Task: estimate the r²SCAN+rVV10 result for strontium magnesium chloride (SrMg3Cl8) in R-3m.
Answer: mean electron mass 0.47 electron masses

Q: What does r²SCAN give for monoclinic Rb2KScF6?
A: The mean electron mass is 0.55 electron masses.

Q: What does r²SCAN+rVV10 give for strontium calcium sulfide (SrCaS2) in P4/nmm?
A: The mean electron mass is 0.42 electron masses.

Task: estimate the r²SCAN+rVV10 result for cesium calcium mercury selenide (Cs2CaHg2Se4) in C2/m.
Answer: mean electron mass 0.27 electron masses

Q: What does r²SCAN give for BaSn(OH)6 in P21/c?
A: The mean electron mass is 0.48 electron masses.

Task: estimate the r²SCAN result for sodium uranium tantalum nitride (Na3U3TaN8) in R-3m.
Answer: mean electron mass 20.00 electron masses

Task: estimate the r²SCAN result for sodium lanthanum cadmium oxide (NaLaCd2O4) in I4/mmm.
Answer: mean electron mass 0.21 electron masses

Task: estimate the r²SCAN result for CuGa2AsSe2 in I-4m2.
Answer: mean electron mass 0.06 electron masses

Q: What does r²SCAN+rVV10 give for barium gallium aluminum sulfide (BaGaAlS4) in P4/nbm?
A: The mean electron mass is 0.41 electron masses.

Task: estimate the r²SCAN+rVV10 result for C10H8Cl2Cu2N2 in P-1.
Answer: mean electron mass 9.90 electron masses

Task: estimate the r²SCAN result for thallium protactinium vanadium sulfide (Tl3PaV2S6) in C2/m.
Answer: mean electron mass 0.78 electron masses

Task: estimate the r²SCAN result for Zr3Pd4Bi4 in I-42m.
Answer: mean electron mass 0.30 electron masses